compound, space group, case, theory, result, experiment
dimer structure with H3CO–Si(O)(O)–Si–Cl bonding, -, -, "Quantum ESPRESSO (PBE, equivalent core)", Si 2p chemical shift for the right-hand atom 0.88 eV, -
hafnium tantalum carbide HfTa4C5, I4/m, H interstitial, r2SCAN, binding energy of an extra hydrogen atom to the host lattice -1.88 eV; excess volume of the cell with one added H atom over the pristine cell 3.7 Å3; change in total magnetic moment of the cell on adding one H atom 0.00 Bohr magnetons, -
fcc VH2, -, -, r²SCAN+rVV10, density ρ 4.82 g/cm³; energy above the lowest-energy combination of other phases -112 meV/atom; E_coh per atom 3.46 eV per atom; total density of states (TDOS) at EF 0.44 per eV per atom, "density = 4.51 g/cm³, cohesive energy = 3.42 eV per atom"
lanthanum platinum germanide La3PtGe2, Pnma, -, r2SCAN, calculated band gap Eg 0.00 eV, -